Simulation summary

crystal; case; method; remark; initial-state contribution to the In 1s binding energy shift from the average over In atoms in the defect-free film [eV]; In 1s binding energy shift in the initial-state approximation, relative to the same atom without the defect [eV]
amorphous InGaZnO4; "In atom (with a share of the trapped electrons; neighbours O at 2.10, 2.18 and 2.29 Å; nearest metal Ga at 2.64 Å; 1.36 Å from the defect) at an O vacancy (charge 0; the missing O was bonded to 1 In, 1 Ga and 1 Zn; nearest metals In at 1.4 Å, Ga at 1.6 Å, Zn at 2.3 Å, Zn at 2.8 Å and Zn at 3.0 Å)"; DFT-r2SCAN; "not checked against measurements; a learned potential made the glass; with the core hole its sign may differ"; 0.64; 0.57